First-principles data

At the PBE+U level, monoclinic barium manganese cobalt oxide Ba4MnCoO6 (space group Cc, No. 9) shows a length of lattice vector a of 5.924 angstrom, a lattice constant b of 11.59 angstrom, a c of 12.67 angstrom and a lattice angle β of the conventional cell of 93.50 °.
According to PBE+D3(BJ), cubic Cu (copper) (space group Fm-3m, No. 225) has an electronic density of states near the Fermi level (within about 0.2 eV) of 0.296 states/eV per atom, an average Fermi velocity of 11.01 10⁵ m/s, a Voigt–Reuss–Hill shear modulus of 60.65 GPa, a polycrystalline Young's modulus (Hill) of 161.9 GPa, a second-order elastic constant C11 of 203.9 GPa and a second-order elastic constant C12 of 142.8 GPa. Measurements on it find a shear modulus of 46 GPa (99.90% pure), a Young's modulus of 130 GPa (fcc), a C11 of 170 GPa (fcc) and a C12 of 121.4 GPa (fcc).
At the r2SCAN meta-GGA level, orthorhombic Cu2In3Sn intermetallic (space group Amm2, No. 38) (at 1.5 GPa) shows a length of lattice vector a of 4.391 angstrom, a lattice constant b of 3.244 angstrom, a c of 17.15 angstrom, a density of 8.025 g/cm³, an average nearest-neighbor distance of 2.806 angstrom and a maximum distance from Sn to its first-shell neighbors of 3.272 angstrom.
According to PET-MAD-S 1.6 (machine-learned potential), hexagonal molybdenum cobalt silicide MoCoSi (space group P-62m, No. 189) (-1.5% uniaxial strain along [11-20]) has a volume of 12.3 A^3/atom.
At the revTPSS level, WMoGe2Si2 (space group Cm) shows an electronic density of states near the Fermi level (within about 0.4 eV) of 0.192 states/eV per atom.
According to PET-OMat-S (machine-learned potential), orthorhombic cadmium mercury zinc selenide Cd3Hg3Zn2Se8 (space group Cmm2, No. 35) (+1.6% biaxial strain in the (001) plane) (remark: without LO-TO splitting) has a maximum zone-center phonon frequency (no LO-TO splitting) of 189 cm-1.
At the DFT (PBEsol) level, wurtzite aluminum phosphide shows a second-order elastic constant C33 of 171.1 GPa and a second-order elastic constant C44 of 35.77 GPa.
At the MACE-MPA-0 (machine-learned potential) level, Mg2GeSiO6 (space group R3) shows a volume of 9.6 A^3/atom.
At the DFT (PBEsol) level, tetragonal titanium tungsten oxide TiWO4 (space group I-4m2, No. 119) (-2.25% biaxial strain in the (001) plane) shows a volume of 10.4 A^3/atom.
According to r2SCAN meta-GGA, monoclinic SbSeS (space group C2/m, No. 12) (remark: doubtful) has a hole eff. mass (directional harmonic avg.) of 0.355 m₀.
At the DFT (PBEsol) level, andalusite (Al2SiO5) (+4.5% uniaxial strain along [001], other dimensions held) shows a CBM effective mass of 0.42 m₀.
At the DFT (PBEsol) level, monoclinic VCaAsO6 (space group Cm, No. 8) (remark: doubtful) shows a CBM effective mass of 4.50 m₀.